First-principles data

Compound; Space group; Theory; E_f [eV/atom]
TaVNi; Amm2; DFT-PBE; -0.22